Compound & Case & Method & Remark & Result \\
\hline
Si (Fd-3m) with Sn on 1.85% of the Si sites (9.2×10²⁰ cm⁻³) & periodic array of neutral dopants, at the undoped r2SCAN lattice, no spin-orbit coupling & LAK on r2SCAN geometries & not checked against measurements & shift of the valence band edge on doping (aligned at the host's cores) 0.073 eV; spectral weight kept by the valence band edge 94 %; share of the valence band edge on Sn 7.6 %; shift of the conduction band edge on doping (aligned at the host's cores) 0.003 eV; spectral weight kept by the conduction band edge 99 %; share of the conduction band edge on Sn 2.4 % \\
Ga-site-doped GaAs (F-43m) with 8.1×10²⁰ Mg atoms per cm³ (3.7% of that sublattice) & periodically doped with neutral impurities, r2SCAN cell parameters from before doping, excluding SOC & TASK on r2SCAN geometries & not checked against measurements & shift of the valence band edge on doping (aligned at the host's cores) 0.071 eV; spectral weight kept by the valence band edge 97 %; share of the valence band edge on Mg 0.5 %; shift of the conduction band edge on doping (aligned at the host's cores) 0.068 eV; spectral weight kept by the conduction band edge 92 %; share of the conduction band edge on Mg 0.0 % \\
InP (F-43m) with Te on 3.7% of the P sites (7.3×10²⁰ cm⁻³) & periodic array of neutral dopants, at the undoped r2SCAN+rVV10 lattice, no spin-orbit coupling & HSE06 on r2SCAN geometries & not checked against measurements & shift of the valence band edge on doping (aligned at the host's cores) -0.050 eV; spectral weight kept by the valence band edge 99 %; share of the valence band edge on Te 3.4 %; shift of the conduction band edge on doping (aligned at the host's cores) -0.064 eV; spectral weight kept by the conduction band edge 98 %; share of the conduction band edge on Te 0.9 % \\
ZnO (hexagonal, P63mc) with 2.78% Sr occupancy on the Zn site (1.2×10²¹ cm⁻³) & periodically doped with neutral impurities, r2SCAN cell parameters from before doping, excluding SOC & HSE06 on r2SCAN geometries & not checked against measurements & shift of the valence band edge on doping (aligned at the host's cores) 0.009 eV; spectral weight kept by the valence band edge 94 %; share of the valence band edge on Sr 0.2 %; shift of the conduction band edge on doping (aligned at the host's cores) 0.082 eV; spectral weight kept by the conduction band edge 95 %; share of the conduction band edge on Sr 0.7 % \\
tetragonal SnO$_{2}$ (P42/mnm) with 6.25% of the Sn atoms replaced by Hf (1.7×10²¹ cm⁻³) & periodically doped with neutral impurities, r2SCAN cell parameters from before doping, excluding SOC & HSE06 on r2SCAN geometries & not checked against measurements & shift of the valence band edge on doping (aligned at the host's cores) 0.011 eV; spectral weight kept by the valence band edge 100 %; share of the valence band edge on Hf 0.0 %; shift of the conduction band edge on doping (aligned at the host's cores) 0.244 eV; spectral weight kept by the conduction band edge 95 %; share of the conduction band edge on Hf 1.2 % \\
Si-site-doped SiGe (F-43m) with 7.3×10²⁰ N atoms per cm³ (3.12% of that sublattice) & ordered alloy, neutral dopants in a periodic supercell, undoped r2SCAN lattice parameters, without SOC & HSE06 on r2SCAN geometries & not checked against measurements & shift of the valence band edge on doping (aligned at the host's cores) -0.052 eV; spectral weight kept by the valence band edge 94 %; share of the valence band edge on N 1.7 %; shift of the conduction band edge on doping (aligned at the host's cores) 0.043 eV; spectral weight kept by the conduction band edge 67 %; share of the conduction band edge on N 2.3 % \\
heavily tellurium-doped silicon (Fd-3m, 3.12% of sites substituted, 1.5×10²¹ cm⁻³) & periodically doped with neutral impurities, r2SCAN cell parameters from before doping, excluding SOC & HSE06 on r2SCAN geometries & not checked against measurements & shift of the valence band edge on doping (aligned at the host's cores) -0.172 eV; spectral weight kept by the valence band edge 96 %; share of the valence band edge on Te 5.6 %; shift of the conduction band edge on doping (aligned at the host's cores) -0.396 eV; spectral weight kept by the conduction band edge 72 %; share of the conduction band edge on Te 14 % \\
InGaZnO$_{4}$ (space group R3m) doped with 3.1×10²¹ cm⁻³ Ca on 25% of the Zn sites & crystalline, Ga and Zn in distinct layers, ordered neutral dopants, lattice constants fixed at pristine r2SCAN values, SOC neglected & DFT (r2SCAN) & not checked against measurements & shift of the valence band edge on doping (aligned at the host's cores) -0.251 eV; spectral weight kept by the valence band edge 77 %; share of the valence band edge on Ca 1.8 %; shift of the conduction band edge on doping (aligned at the host's cores) 0.159 eV; spectral weight kept by the conduction band edge 93 %; share of the conduction band edge on Ca 0.8 % \\
hexagonal SiC (4H, P6₃mc) with 3.0×10²¹ As atoms/cm³ occupying 6.25% of the Si positions & ordered neutral k-site dopants, 4 C neighbors, undoped-host lattice (r2SCAN), site sym. 3m, w/o SOC & DFT (r2SCAN) & not checked against measurements; another form is close in energy, and other methods may prefer it & shift of the valence band edge on doping (aligned at the host's cores) -0.088 eV; spectral weight kept by the valence band edge 97 %; share of the valence band edge on As 0.8 %; shift of the conduction band edge on doping (aligned at the host's cores) -0.147 eV; spectral weight kept by the conduction band edge 98 %; share of the conduction band edge on As 9.1 % \\
As-site-doped InAs (F-43m) with 2.8×10²⁰ C atoms per cm³ (1.56% of that sublattice) & without spin-orbit coupling, r2SCAN+rVV10 cell size and shape kept as before doping, periodically spaced neutral dopants & LAK on r2SCAN geometries & not checked against measurements & shift of the valence band edge on doping (aligned at the host's cores) 0.019 eV; spectral weight kept by the valence band edge 99 %; share of the valence band edge on C 1.2 %; shift of the conduction band edge on doping (aligned at the host's cores) -0.035 eV; spectral weight kept by the conduction band edge 98 %; share of the conduction band edge on C 1.2 % \\
2H-stacked WS$_{2}$ (P63/mmc) in which chlorine substitutes for 2.08% of the sulfur atoms (impurity density 7.7×10²⁰ cm⁻³) & layered bulk, neutral dopants in a periodic supercell, undoped r2SCAN+rVV10 lattice parameters, without SOC & LAK on r2SCAN+rVV10 geometries & not checked against measurements; its carriers are neither clearly free nor bound & shift of the valence band edge on doping (aligned at the host's cores) -0.032 eV; spectral weight kept by the valence band edge 99 %; share of the valence band edge on Cl 0.2 %; spin splitting of the valence band edge (minority minus majority) 0.031 eV; shift of the conduction band edge on doping (aligned at the host's cores) -0.074 eV; spectral weight kept by the conduction band edge 88 % \\
2H-stacked MoSe$_{2}$ (P63/mmc) in which phosphorus substitutes for 2.08% of the selenium atoms (impurity density 6.7×10²⁰ cm⁻³) & layered bulk, neutral dopants in a periodic supercell, undoped r2SCAN+rVV10 lattice parameters, without SOC & r2SCAN on r2SCAN+rVV10 geometries & not checked against measurements & shift of the valence band edge on doping (aligned at the host's cores) 0.122 eV; spectral weight kept by the valence band edge 86 %; share of the valence band edge on P 5.9 %; shift of the conduction band edge on doping (aligned at the host's cores) 0.032 eV; spectral weight kept by the conduction band edge 98 %; share of the conduction band edge on P 0.2 % \\
Si-doped InGaZnO$_{4}$ (R3m, 6.25% of Zn sites, 7.7×10²⁰ cm⁻³) & Ga and Zn ordered into separate layers, periodic C$_{1h}$ impurity centers in the neutral charge state, lattice vectors from r2SCAN before doping, SOC off & TASK on r2SCAN geometries & not checked against measurements & shift of the valence band edge on doping (aligned at the host's cores) -0.056 eV; spectral weight kept by the valence band edge 78 %; share of the valence band edge on Si 0.0 %; shift of the conduction band edge on doping (aligned at the host's cores) -0.114 eV; spectral weight kept by the conduction band edge 98 %; share of the conduction band edge on Si 0.4 % \\
GaN (P63mc) with Se on 2.78% of the N sites (1.2×10²¹ cm⁻³) & periodic array of neutral dopants, at the undoped r2SCAN lattice, no spin-orbit coupling & LAK on r2SCAN geometries & not checked against measurements & shift of the valence band edge on doping (aligned at the host's cores) -0.010 eV; spectral weight kept by the valence band edge 97 %; share of the valence band edge on Se 3.6 %; shift of the conduction band edge on doping (aligned at the host's cores) -0.030 eV; spectral weight kept by the conduction band edge 96 %; share of the conduction band edge on Se 0.7 % \\
hexagonal SiC (4H, P6₃mc) with 1.3×10²¹ P atoms/cm³ occupying 2.78% of the C positions & ordered array of neutral impurities on hexagonal (h) sites, 4 nearest-neighbor Si, pure host's r2SCAN lattice, local symmetry 3m, spin-orbit coupling neglected & LAK on r2SCAN geometries & not checked against measurements; another form is close in energy, and other methods may prefer it & shift of the valence band edge on doping (aligned at the host's cores) 0.006 eV; spectral weight kept by the valence band edge 97 %; share of the valence band edge on P 4.9 %; shift of the conduction band edge on doping (aligned at the host's cores) -0.171 eV; spectral weight kept by the conduction band edge 98 %; share of the conduction band edge on P 3.1 % \\
heavily boron-doped silicon (Fd-3m, 3.12% of sites substituted, 1.5×10²¹ cm⁻³) & periodically doped with neutral impurities, r2SCAN cell parameters from before doping, excluding SOC & DFT (r2SCAN) & not checked against measurements & shift of the valence band edge on doping (aligned at the host's cores) 0.151 eV; spectral weight kept by the valence band edge 99 %; share of the valence band edge on B 4.3 %; shift of the conduction band edge on doping (aligned at the host's cores) 0.134 eV; spectral weight kept by the conduction band edge 99 %; share of the conduction band edge on B 1.3 % \\
In-doped Si (Fd-3m, 7.7×10²⁰ cm⁻³, 1.56 at.% substitutional In) & periodically doped with neutral impurities, r2SCAN cell parameters from before doping, excluding SOC & TASK on r2SCAN geometries & not checked against measurements & shift of the valence band edge on doping (aligned at the host's cores) 0.210 eV; spectral weight kept by the valence band edge 85 %; share of the valence band edge on In 8.3 %; shift of the conduction band edge on doping (aligned at the host's cores) 0.055 eV; spectral weight kept by the conduction band edge 98 %; share of the conduction band edge on In 1.4 % \\
4H-SiC (P63mc) with Bi on 2.78% of the Si sites (1.3×10²¹ cm⁻³) & periodic array of neutral dopants, site beside 4 C (quasi-cubic), at the undoped r2SCAN lattice, site symmetry 3m, no spin-orbit coupling & DFT (r2SCAN) & not checked against measurements; another form is close in energy, and other methods may prefer it; its carriers are neither clearly free nor bound & shift of the valence band edge on doping (aligned at the host's cores) -0.023 eV; spectral weight kept by the valence band edge 95 %; share of the valence band edge on Bi 1.8 %; shift of the conduction band edge on doping (aligned at the host's cores) -0.146 eV; spectral weight kept by the conduction band edge 90 %; share of the conduction band edge on Bi 15 % \\
β-phase Ga$_{2}$O$_{3}$ (C2/m) at a doping level of 3.2×10²¹ cm⁻³ (Ti substituting for 8.33% of the Ga atoms) & neutral impurity under periodic boundary conditions, site surrounded by 6 O, cell held at the undoped r2SCAN lattice, without spin-orbit coupling & HSE06 on r2SCAN geometries & not checked against measurements & shift of the valence band edge on doping (aligned at the host's cores) -0.029 eV; spectral weight kept by the valence band edge 98 %; share of the valence band edge on Ti 0.2 %; spin splitting of the valence band edge (minority minus majority) -0.005 eV; shift of the conduction band edge on doping (aligned at the host's cores) 0.256 eV; spectral weight kept by the conduction band edge 93 % \\
In$_{2}$O$_{3}$ (Ia-3) doped on In sites at an atomic ratio Ti/(Ti + In) = 6.25% (1.9×10²¹ cm⁻³) & uncharged dopants in a regular array, each next to 6 oxygen atoms, r2SCAN lattice as before doping, point symmetry 2 at the dopant, SOC ignored & DFT (r2SCAN) & not checked against measurements; another form is close in energy, and other methods may prefer it & shift of the valence band edge on doping (aligned at the host's cores) -0.062 eV; spectral weight kept by the valence band edge 86 %; share of the valence band edge on Ti 0.2 %; shift of the conduction band edge on doping (aligned at the host's cores) 0.104 eV; spectral weight kept by the conduction band edge 96 %; share of the conduction band edge on Ti 1.0 % \\
2H-WS$_{2}$:Br (P63/mmc, 6.25% S-site substitution, [Br] = 2.3×10²¹ cm⁻³) & layered bulk, neutral dopants in a periodic supercell, undoped r2SCAN+rVV10 lattice parameters, without SOC & TASK on r2SCAN+rVV10 geometries & not checked against measurements; its carriers are neither clearly free nor bound & shift of the valence band edge on doping (aligned at the host's cores) -0.052 eV; spectral weight kept by the valence band edge 97 %; share of the valence band edge on Br 0.4 % \\
ZnO (P63mc) with Al on 1.39% of the Zn sites (5.9×10²⁰ cm⁻³) & periodic array of neutral dopants, at the undoped r2SCAN lattice, no spin-orbit coupling & LAK on r2SCAN geometries & not checked against measurements & shift of the valence band edge on doping (aligned at the host's cores) -0.028 eV; spectral weight kept by the valence band edge 96 %; share of the valence band edge on Al 0.0 %; shift of the conduction band edge on doping (aligned at the host's cores) -0.023 eV; spectral weight kept by the conduction band edge 100 %; share of the conduction band edge on Al 0.5 % \\
Hf-doped InGaZnO$_{4}$ (R3m, 6.25% of In sites, 7.7×10²⁰ cm⁻³) & crystal with Ga and Zn in separate layers, periodic array of neutral dopants, at the undoped r2SCAN lattice, site symmetry 3m, no spin-orbit coupling & TASK on r2SCAN geometries & not checked against measurements; another form is close in energy, and other methods may prefer it & shift of the valence band edge on doping (aligned at the host's cores) 0.003 eV; spectral weight kept by the valence band edge 99 %; share of the valence band edge on Hf 0.0 %; shift of the conduction band edge on doping (aligned at the host's cores) -0.002 eV; spectral weight kept by the conduction band edge 99 %; share of the conduction band edge on Hf 0.6 % \\
tetragonal SnO$_{2}$ (P42/mnm) with 6.25% of the Sn atoms replaced by Mo (1.7×10²¹ cm⁻³) & periodically doped with neutral impurities, r2SCAN cell parameters from before doping, excluding SOC & DFT (r2SCAN) & not checked against measurements; dopant states pin the Fermi level, so the carrier count is an estimate & shift of the valence band edge on doping (aligned at the host's cores) -0.003 eV; spectral weight kept by the valence band edge 100 %; share of the valence band edge on Mo 0.0 %; spin splitting of the valence band edge (minority minus majority) 0.009 eV; shift of the conduction band edge on doping (aligned at the host's cores) 0.223 eV; spectral weight kept by the conduction band edge 93 % \\
Te-doped GaAs (F-43m, 6.25% of As sites substituted, 1.4×10²¹ cm⁻³) & periodically doped with neutral impurities, r2SCAN cell parameters from before doping, excluding SOC & HSE06 on r2SCAN geometries & not checked against measurements & shift of the valence band edge on doping (aligned at the host's cores) -0.080 eV; spectral weight kept by the valence band edge 99 %; share of the valence band edge on Te 6.0 %; shift of the conduction band edge on doping (aligned at the host's cores) -0.025 eV; spectral weight kept by the conduction band edge 94 %; share of the conduction band edge on Te 1.6 % \\
2H-WS2 (P63/mmc) with Nb on 3.12% of the W sites (5.7×10²⁰ cm⁻³) & bulk layered crystal, periodic array of neutral dopants, at the undoped r2SCAN+rVV10 lattice, no spin-orbit coupling & LAK on r2SCAN+rVV10 geometries & not checked against measurements & shift of the valence band edge on doping (aligned at the host's cores) 0.067 eV; spectral weight kept by the valence band edge 97 %; share of the valence band edge on Nb 3.0 %; shift of the conduction band edge on doping (aligned at the host's cores) 0.028 eV; spectral weight kept by the conduction band edge 98 %; share of the conduction band edge on Nb 0.7 % \\
Be-doped InAs (F-43m, 6.25% of In sites substituted, 1.1×10²¹ cm⁻³) & without spin-orbit coupling, r2SCAN+rVV10 cell size and shape kept as before doping, periodically spaced neutral dopants & LAK on r2SCAN geometries & not checked against measurements & shift of the valence band edge on doping (aligned at the host's cores) 0.070 eV; spectral weight kept by the valence band edge 96 %; share of the valence band edge on Be 0.8 %; shift of the conduction band edge on doping (aligned at the host's cores) 0.100 eV; spectral weight kept by the conduction band edge 100 %; share of the conduction band edge on Be 2.1 % \\
hexagonal SiC (4H, P6₃mc) with 3.0×10²¹ B atoms/cm³ occupying 6.25% of the Si positions & ordered array of neutral impurities on hexagonal (h) sites, 4 nearest-neighbor C, pure host's r2SCAN lattice, local symmetry 3m, spin-orbit coupling neglected & TASK on r2SCAN geometries & not checked against measurements; another form is close in energy, and other methods may prefer it & shift of the valence band edge on doping (aligned at the host's cores) 0.341 eV; spectral weight kept by the valence band edge 86 %; share of the valence band edge on B 3.3 %; shift of the conduction band edge on doping (aligned at the host's cores) 0.244 eV; spectral weight kept by the conduction band edge 99 %; share of the conduction band edge on B 0.6 % \\
heavily aluminum-doped silicon (Fd-3m, 3.12% of sites substituted, 1.5×10²¹ cm⁻³) & periodically doped with neutral impurities, r2SCAN cell parameters from before doping, excluding SOC & HSE06 on r2SCAN geometries & not checked against measurements & shift of the valence band edge on doping (aligned at the host's cores) 0.208 eV; spectral weight kept by the valence band edge 93 %; share of the valence band edge on Al 4.9 %; shift of the conduction band edge on doping (aligned at the host's cores) 0.079 eV; spectral weight kept by the conduction band edge 99 %; share of the conduction band edge on Al 2.2 % \\
SiGe (F-43m) with B on 3.7% of the Ge sites (8.7×10²⁰ cm⁻³) & ordered alloy, periodic array of neutral dopants, at the undoped r2SCAN lattice, no spin-orbit coupling & HSE06 on r2SCAN geometries & not checked against measurements & shift of the valence band edge on doping (aligned at the host's cores) 0.104 eV; spectral weight kept by the valence band edge 99 %; share of the valence band edge on B 1.7 %; shift of the conduction band edge on doping (aligned at the host's cores) 0.045 eV; spectral weight kept by the conduction band edge 98 %; share of the conduction band edge on B 0.5 % \\
hexagonal SiC (4H, P6₃mc) with 3.0×10²¹ Te atoms/cm³ occupying 6.25% of the Si positions & ordered array of neutral impurities on quasi-cubic (k) sites, 4 nearest-neighbor C, pure host's r2SCAN lattice, local symmetry C$_{1h}$, spin-orbit coupling neglected & HSE06 on r2SCAN geometries & not checked against measurements; its carriers are neither clearly free nor bound & shift of the valence band edge on doping (aligned at the host's cores) -0.134 eV; spectral weight kept by the valence band edge 91 %; share of the valence band edge on Te 2.6 %; spin splitting of the valence band edge (minority minus majority) 0.008 eV \\
In-site-doped InAs (F-43m) with 6.6×10²⁰ C atoms per cm³ (3.7% of that sublattice) & without spin-orbit coupling, r2SCAN+rVV10 cell size and shape kept as before doping, periodically spaced neutral dopants & HSE06 on r2SCAN geometries & not checked against measurements; its carriers are neither clearly free nor bound & shift of the valence band edge on doping (aligned at the host's cores) -0.028 eV; spectral weight kept by the valence band edge 94 %; share of the valence band edge on C 0.3 % \\